DFT (r2SCAN) gives BaLaCu4 [P6/mmm] a volume of 23 A^3/atom.